Calculated properties

Sc5YS6 (C2/m), neutral N at an interstitial site, 36-atom simulation cell
functional: HSE06
density of states within about 0.4 eV of the Fermi energy: 0.381 states/eV per atom